Calculated properties

[r²SCAN+rVV10] orthorhombic IrSb2O5 in Pbcn, No. 60: E_form = -1.07 eV per atom
[r2SCAN] trigonal Co9Ta2Si in P-3m1, No. 164: E_form = -0.07 eV per atom
[r²SCAN+rVV10] triclinic PtBiS3 in P-1, No. 2: E_form = -0.34 eV per atom
[r²SCAN+U] Mo2O5 in C2/c: E_form = -1.94 eV per atom
[PBEsol] monoclinic Pd2Co3V in C2/m, No. 12: E_form = -0.05 eV per atom
[r2SCAN] orthorhombic W2ScGe in Pmma, No. 51: E_form = -0.35 eV per atom
[r2SCAN] triclinic TaInO in P1, No. 1: E_form = -1.42 eV per atom
[r2SCAN] orthorhombic SnGe2 in Cmc2_1, No. 36: E_form = 0.05 eV per atom
[r²SCAN+rVV10] monoclinic Sc2GeSe5 in P2_1/c, No. 14: E_form = -1.28 eV per atom
[r2SCAN] orthorhombic Rh5V3Ba in Pnma, No. 62: E_form = -0.20 eV per atom
[r2SCAN] trigonal SnYSrSb3 in P-3m1, No. 164: E_form = -0.85 eV per atom
[r2SCAN] monoclinic Pt3Ge5 in Pm, No. 6: E_form = -0.35 eV per atom
[r2SCAN] triclinic Mo2SrO7 in P-1, No. 2: E_form = -2.47 eV per atom
[r²SCAN+rVV10] monoclinic MoNbGaO7 in P2_1, No. 4, spin-restricted: E_form = -2.36 eV per atom
[r2SCAN] Cr5Ge in P4/nmm, no spin: E_form = 0.24 eV per atom
[r2SCAN] monoclinic WPt2O5 in Pm, No. 6: E_form = -1.32 eV per atom